Within GGA-PBEsol, interstitial W in WSi2 (I4/mmm) (remark: not checked against measurements; its lowest form is W on Si's site plus Si interstitial; may not be converged with the cell's size) is found to have an effective defect formation energy in the stoichiometric compound at 300 °C of 9.46 eV and a complex binding energy (positive = bound) for W on Si's site and Si interstitial of 1.36 eV.
Within GGA-PBEsol, interstitial Si in MoSi2 (I4/mmm) (remark: not checked against measurements; may not be converged with the cell's size) is found to have an effective defect formation energy in the stoichiometric compound at 300 °C of 5.16 eV.
Within GGA-PBEsol, a single palladium atom adsorbed on the silicon-terminated (001) face of PdSi in the MnP structure (ideal cut, lowest-energy termination) (remark: not checked against measurements; its lowest form is 2 × Si vacancy plus 2 × Si adatom plus Pd adatom; a lower form of the defect may exist; may depend on the cell's size; may not be converged with the cell's size; this ideal face wouldn't be stable in equilibrium) is found to have an effective formation energy with chemical potentials set by the stoichiometric bulk crystal at 300 °C of -1.51 eV.
a single Si vacancy at the Si-terminated (10-11) surface of C40 NbSi2 (top atoms shifted to the lowest form found in the cut's own cell) was studied in r²SCAN (remark: not checked against measurements; its lowest form is 2 × Si vacancy plus Si adatom; this form of the face wouldn't be stable in equilibrium), where its effective formation energy with chemical potentials set by the stoichiometric bulk crystal at 300 °C equals 0.20 eV.